Simulation summary

As measured, CsIO3 (phase not stated) has a density of 4.99 g/cm³ (X-ray density, X-ray diffraction). With r²SCAN, we obtain for caesium iodate (R3m) a theoretical density of 4.96 g/cm^3, a formation energy with respect to competing phases of -102 meV per atom and an atomisation energy per atom of 3.11 eV/atom.

With r²SCAN, we obtain for AgInTe (Pnma) a V/N of 28 Å³/atom.